First-principles data

With r²SCAN, we obtain for a Ga atom (bonded to 4 O; 3.20 Å from the defect) (the lower in coupling of 2 such) at an O vacancy holding one H (charge +1; as H on metal; the missing O was bonded to 3 Ga; nearest metals Ga at 1.8 Å, Ga at 1.8 Å, Ga at 3.3 Å, Ga at 3.4 Å and Ga at 3.4 Å) in amorphous In-Ga-Zn-O (In:Ga:Zn = 1:3:2) (remark: such values missed their lab check; a learned potential made the glass) a C_Q(⁷¹Ga) of -18.9 MHz and an electric-field-gradient (EFG) asymmetry η of 0.71.
Calculations on a Ga atom (with a share of the trapped electrons; neighbours O at 1.82, 1.88 and 1.93 Å; nearest metal Ga at 2.44 Å; 5.41 Å from the defect) at interstitial H (charge -1; as a hydroxyl; nearest metals Ga at 2.4 Å, Zn at 2.5 Å, Zn at 2.7 Å, Ga at 3.2 Å and Ga at 3.2 Å) in a-GaZnO (Ga:Zn = 2:1) with LAK on r2SCAN geometries (remark: such values missed their lab check; a learned potential made the glass; metals trap two of the electrons) yield a C_Q(⁷¹Ga) of 16.3 MHz and an electric-field-gradient (EFG) asymmetry η of 0.80.
With r2SCAN with semicore states, we obtain for a Ga atom (bonded to 4 O at 1.81 to 1.89 Å) (the higher in coupling of 2 such) in amorphous In-Ga-Zn oxide (In:Ga:Zn = 1:4:1) (defect-free, quenched sample 8) (remark: such values missed their lab check; a learned potential made the glass) a C_Q(⁷¹Ga) of -17.9 MHz.
Calculations on a Ga atom (bonded to 4 O; 3.78 Å from the defect) at an O vacancy holding one H (charge +1; as H on metal; the missing O was bonded to 3 Ga; nearest metals Ga at 1.7 Å, Ga at 1.8 Å, Ga at 2.6 Å, Ga at 3.3 Å and Ga at 3.4 Å) in a-GaZnO (Ga:Zn = 5:1) with HSE06 on r2SCAN geometries (remark: such values missed their lab check; a learned potential made the glass; includes a lasting rearrangement of the glass) yield a C_Q(⁷¹Ga) of -21.7 MHz.
With LAK on r2SCAN geometries, we obtain for a Ga atom (with a share of the trapped electrons; neighbours O at 1.90, 1.92 and 1.93 Å; nearest metal Zn at 2.49 Å; 1.69 Å from the defect) at an O vacancy (charge 0; the missing O was bonded to 2 Ga and 1 Zn; nearest metals Zn at 1.6 Å, Ga at 1.7 Å, Ga at 2.3 Å, Ga at 2.8 Å and Zn at 3.7 Å) in amorphous In-Ga-Zn-O (In:Ga:Zn = 1:2:1) (remark: such values missed their lab check; a learned potential made the glass) a C_Q(⁷¹Ga) of -24.4 MHz and an electric-field-gradient (EFG) asymmetry η of 0.49.
With LAK on r2SCAN geometries, we obtain for a Ga atom (bonded to 6 O at 1.95 to 2.05 Å) in a-InGaO (In:Ga = 1:2) (defect-free, quenched sample 4) (remark: such values missed their lab check; a learned potential made the glass) a C_Q(⁷¹Ga) of 10.1 MHz.
With r²SCAN, we obtain for a Ga atom (bonded to 4 O; to 5 O without the defect; 2.97 Å from the defect) at interstitial H (charge -1; as a hydroxyl; nearest metals Ga at 2.3 Å, Zn at 2.6 Å, In at 2.7 Å, Ga at 2.7 Å and Ga at 3.0 Å) in amorphous In-Ga-Zn oxide (In:Ga:Zn = 3:2:1) (remark: such values missed their lab check; a learned potential made the glass; it may ionize in a larger cell; metals trap two of the electrons, and in HSE06 such forms are almost never as stable as charge +1) a C_Q(⁷¹Ga) of 20.2 MHz and an electric-field-gradient (EFG) asymmetry η of 0.75.
Calculations on a Ga atom (bonded to 4 O; 3.87 Å from the defect) at an O vacancy holding two H (charge 0; as two H on metals; the missing O was bonded to 2 Ga and 1 Zn; nearest metals Ga at 1.8 Å, Zn at 2.0 Å, Zn at 3.0 Å, Zn at 3.1 Å and Ga at 3.2 Å) in a-GaZnO (Ga:Zn = 1:1) with HSE06 on r2SCAN geometries (remark: such values missed their lab check; a learned potential made the glass; includes a lasting rearrangement of the glass) yield a C_Q(⁷¹Ga) of 13.4 MHz.
With r²SCAN, we obtain for a Ga atom (neighbours O at 1.84, 1.89, 1.94, 2.00 and 2.05 Å; nearest metal Ga at 3.04 Å; 2.52 Å from the defect) at interstitial H (charge +1; as a hydroxyl; nearest metals Ga at 2.4 Å, Ga at 2.5 Å, Ga at 3.0 Å, Ga at 3.1 Å and Ga at 3.2 Å) in glassy Ga$_2$O$_3$ (remark: such values missed their lab check; a learned potential made the glass) a C_Q(⁷¹Ga) of -11.8 MHz and an electric-field-gradient (EFG) asymmetry η of 0.80.
Calculations on a Ga atom (with a share of the trapped electrons; neighbours O at 1.88, 1.91 and 2.06 Å; nearest metal In at 2.65 Å; 1.59 Å from the defect) at an O vacancy with one H 2.9 Å away (charge -1; as H on metal; the missing O was bonded to 2 In, 1 Ga and 1 Zn; the metals nearest to the vacant site are Ga at 1.6 Å, In at 1.9 Å, Zn at 2.3 Å, In at 2.3 Å and Zn at 3.0 Å) in amorphous In-Ga-Zn-O (In:Ga:Zn = 2:1:1) with HSE06 on r2SCAN geometries (remark: such values missed their lab check; a learned potential made the glass; it may ionize in a larger cell; metals trap two of the electrons, and in HSE06 such forms are almost never as stable as charge +1; the sign means little, as η is near 1) yield a C_Q(⁷¹Ga) of 17.3 MHz and an electric-field-gradient (EFG) asymmetry η of 0.95.
Calculations on a Ga atom (bonded to 4 O; to 5 O without the defect; 3.81 Å from the defect) at an O vacancy (charge +2; the missing O was bonded to 3 Ga; nearest metals Ga at 1.9 Å, Ga at 2.2 Å, Ga at 2.8 Å, Ga at 3.0 Å and Ga at 3.3 Å) in a-InGaO (In:Ga = 1:5) with r²SCAN (remark: such values missed their lab check; a learned potential made the glass; includes a lasting rearrangement of the glass) yield a C_Q(⁷¹Ga) of -27.2 MHz and an electric-field-gradient (EFG) asymmetry η of 0.40.
With r2SCAN with semicore states, we obtain for a Ga atom (bonded to 4 O at 1.83 to 1.88 Å) (the higher in coupling of 2 such) in amorphous In-Ga-Zn-O (In:Ga:Zn = 2:3:1) (defect-free, quenched sample 5) (remark: such values missed their lab check; a learned potential made the glass) a C_Q(⁷¹Ga) of 13.0 MHz.
With HSE06 on r2SCAN geometries, we obtain for a Ga atom (bonded to 4 O; 3.42 Å from the defect) at interstitial H (charge -1; as H on metal; nearest metals Zn at 1.7 Å, In at 1.8 Å, In at 2.8 Å, In at 2.8 Å and Ga at 3.4 Å) in amorphous In-Ga-Zn oxide (In:Ga:Zn = 3:1:2) (remark: such values missed their lab check; a learned potential made the glass; usually not the lowest form at this charge) a C_Q(⁷¹Ga) of 20.0 MHz.
Calculations on a Ga atom (bonded to 4 O; to 5 O without the defect; 2.95 Å from the defect) at an O vacancy with one H 4.2 Å away (charge -1; as H on metal; the missing O was bonded to 1 In and 2 Ga; the metals nearest to the vacant site are Zn at 1.7 Å, In at 1.8 Å, In at 2.3 Å, In at 2.4 Å and Ga at 3.5 Å) in amorphous In-Ga-Zn oxide (In:Ga:Zn = 4:1:1) with r²SCAN (remark: such values missed their lab check; a learned potential made the glass; metals trap two of the electrons, and in HSE06 such forms are almost never as stable as charge +1) yield a C_Q(⁷¹Ga) of 22.5 MHz and an electric-field-gradient (EFG) asymmetry η of 0.59.
Calculations on a Ga atom (bonded to 4 O; 3.92 Å from the defect) at an O vacancy (charge 0; the missing O was bonded to 2 Ga and 2 Zn; nearest metals Ga at 1.5 Å, Zn at 1.6 Å, Zn at 2.3 Å, Ga at 2.7 Å and Ga at 3.5 Å) in amorphous In-Ga-Zn-O (In:Ga:Zn = 1:3:6) with r²SCAN (remark: such values missed their lab check; a learned potential made the glass) yield a C_Q(⁷¹Ga) of 20.1 MHz and an electric-field-gradient (EFG) asymmetry η of 0.28.